compound; case; method; remark; defect formation energy [eV]
chloromagnesite (MgCl2); neutral O interstitial defect (O_i), (0001) biaxial strain ε = +2%, 36-atom cell, Cl-rich limit; LDA; doubtful: it includes the strain energy of another functional's geometry; 0.08